a-HfO$_2$ (6.7 OH/nm²), reaction C2H5O* + H2O → EtOH + OH* at a full inhibitor layer of ethanol (bound by EtOH + OH* → C2H5O* + H2O; 5.9 per nm²), lateral cell area 1.19 nm², under 10 Pa of gas
functional: transition-state theory on HSE06-D3(BJ)//r²SCAN+rVV10
remark: r2SCAN+rVV10 missed its lab check on layers' densities and losses; one patch of a glass that a learned potential made; the reference surface relaxed to a lower form
log10(net TOF / s⁻¹) at 150 °C, without competing reactions: 3.4
log10(net TOF / s⁻¹) at 250 °C, without competing reactions: 3.2
log10(net TOF / s⁻¹) at 350 °C, without competing reactions: 2.9
log10(net TOF / s⁻¹) at 450 °C, without competing reactions: 2.6

Ti at the Σ5 symmetric tilt grain boundary on the (210) plane with [001] tilt axis in fcc Cu, substitutional at a Cu site 2.6 Å from the GB plane, one solute per 0.86 nm²
functional: r2SCAN meta-GGA
remark: this method missed its lab check
energy of the segregated solute minus that of the solute on a substitutional site in bulk Cu: -0.15 eV

lone aluminum (Al) atom on free-standing pristine graphene, lattice stretched 6% in both in-plane directions, at the site where it adsorbs
functional: r²SCAN+rVV10
QTAIM charge of Al: 0.82 e
r$_{min}$(Al–C): 2.59 angstrom

adsorbed Al(CH$_3$CH(CH$_3$)O)(C$_2$H$_5$)$_2$ on γ-TiAl(110) with Al termination
functional: r²SCAN+rVV10//rev-vdW-DF2
remark: the same calculation in rev-vdW-DF2 missed its lab check; some starts fell apart, so it may be short-lived; the slab's lower magnetic state isn't used
chemisorption or physisorption energy (negative if bound): -2.29 eV
formation energy relative to Al(s), CH$_4$(g), H$_2$O(g) and H$_2$(g): 2.50 eV